We ran r2SCAN0 on ZrBrClI2 [C2, no. 5] (remark: doubtful: it includes the strain energy of another functional's geometry) and found that its ΔH_mix relative to ZrBr2I2 (C2/c) and ZrCl2I2 (C2/c) is 0.479 meV/atom.